Simulation summary

We ran optB88-vdW//rev-vdW-DF2 on the reaction Rh(hfac)(CO)2* + H* → Rh(CO)2* + Hhfac* on Rh(211) (Hhfac: hexafluoroacetylacetone (enol), hfac: hexafluoroacetylacetonate) (remark: this method puts whole depositions too far uphill) and found that its surface reaction energy ΔE, each adsorbate in its own cell is -0.22 eV.